r2SCAN+rVV10 run on bare AlN (10-10) substrate, surface Al atom (bonded to 3 N, and to O of the adsorbate; level with the adsorbate-free surface's top heavy atom) beside intact adsorbed acetic acid, surface coverage 1.08 nm⁻² (remark: at best metastable, as a reacted form is lower) finished: minimum Al–N bond length = 1.87 Å, distance from Al to its farthest bonded N neighbor = 1.93 Å, aluminum–oxygen bond distance to the adsorbate = 1.76 Å